{"formula": "LaLuTa₂O₈", "sg": "P2", "xc": "DFT (r2SCAN)", "mean distance between the lanthanum site and the 8 closest atoms [angstrom]": 2.480}